A Zn atom (with a share of the trapped electrons; neighbours O at 1.97, 2.05 and 2.22 Å; nearest metal Zn at 2.34 Å; 2.39 Å from the defect) at interstitial H (charge -1; as a hydroxyl; nearest metals Zn at 2.2 Å, Zn at 2.4 Å, Zn at 2.4 Å, Zn at 2.4 Å and Zn at 2.7 Å) in amorphous Ga-Zn oxide (Ga:Zn = 1:2) was studied in DFT (r2SCAN) (remark: a learned potential made the glass; metals trap two of the electrons, and in HSE06 such forms are almost never as stable as charge +1; includes a lasting rearrangement of the glass), where its defect-induced increase in the s-electron population of the atom's sphere equals 0.10.